Formula, System, Theory, Remark, Result
amorphous InGaZnO4 (a-InGaZnO4), "Ga atom (bonded to 4 O; 3.25 Å from the defect) at interstitial H (charge +1; as a hydroxyl; nearest metals Ga at 2.4 Å, Ga at 2.7 Å, Zn at 2.7 Å, Ga at 2.8 Å and Ga at 3.2 Å)", LAK on r²SCAN geometries, such values missed their lab check; a learned potential made the glass; includes a lasting rearrangement of the glass, quadrupole coupling C_Q of ⁷¹Ga 9.5 MHz
amorphous Ga2O3 (a-Ga2O3), "Ga atom (bonded to 5 O; 2.85 Å from the defect) at interstitial H (charge -1; as H on metal; nearest metals Ga at 1.6 Å, Ga at 2.8 Å, Ga at 2.9 Å, Ga at 3.0 Å and Ga at 3.2 Å)", r²SCAN, such values missed their lab check; a learned potential made the glass; usually not the lowest form at this charge, quadrupole coupling C_Q of ⁷¹Ga -13.3 MHz; field-gradient asymmetry η 0.75
amorphous In-Ga-Zn oxide (In:Ga:Zn = 2:1:1), "Ga atom (bonded to 4 O at 1.78 to 1.88 Å), defect-free, quenched sample 5", LAK on r²SCAN geometries, such values missed their lab check; a learned potential made the glass, quadrupole coupling C_Q of ⁷¹Ga -18.3 MHz
amorphous Ga-Zn oxide (Ga:Zn = 1:1), "Ga atom (bonded to 4 O; 2.90 Å from the defect) at interstitial H (charge +1; as a hydroxyl; nearest metals Ga at 2.4 Å, Ga at 2.4 Å, Ga at 2.9 Å, Ga at 3.1 Å and Ga at 3.7 Å)", LAK on r²SCAN geometries, such values missed their lab check; a learned potential made the glass, quadrupole coupling C_Q of ⁷¹Ga -17.1 MHz
a-InGaZnO (In:Ga:Zn = 1:2:1), "Ga atom (bonded to 4 O; 2.69 Å from the defect) at an O vacancy (charge +2; the missing O was bonded to 2 Ga and 1 Zn; nearest metals Zn at 2.1 Å, Ga at 2.7 Å, Ga at 2.9 Å, Ga at 3.3 Å and Ga at 3.3 Å)", HSE06 on r²SCAN geometries, such values missed their lab check; a learned potential made the glass; includes a lasting rearrangement of the glass, quadrupole coupling C_Q of ⁷¹Ga -24.5 MHz
amorphous In-Ga-Zn oxide (In:Ga:Zn = 2:2:1), "Ga atom (bonded to 4 O; 2.77 Å from the defect) at interstitial H (charge +1; as a hydroxyl; nearest metals Zn at 2.5 Å, Zn at 2.7 Å, Ga at 2.8 Å, In at 2.8 Å and In at 2.9 Å)", r²SCAN, such values missed their lab check; a learned potential made the glass, quadrupole coupling C_Q of ⁷¹Ga 17.8 MHz; field-gradient asymmetry η 0.32
amorphous oxide of Ga and Zn in the atomic ratio 5:1, "Ga atom (bonded to 4 O; 3.76 Å from the defect) at an O vacancy holding one H (charge -1; as H on metal; the missing O was bonded to 3 Ga; nearest metals Ga at 1.6 Å, Ga at 1.8 Å, Ga at 2.1 Å, Ga at 3.4 Å and Ga at 3.4 Å)", HSE06 on r²SCAN geometries, "such values missed their lab check; a learned potential made the glass; metals trap two of the electrons, and in HSE06 such forms are almost never as stable as charge +1", quadrupole coupling C_Q of ⁷¹Ga 22.2 MHz
a-InGaZnO (In:Ga:Zn = 1:3:2), "Ga atom (bonded to 4 O at 1.83 to 1.89 Å), defect-free, quenched sample 4", r²SCAN, such values missed their lab check; a learned potential made the glass, quadrupole coupling C_Q of ⁷¹Ga 13.8 MHz; field-gradient asymmetry η 0.20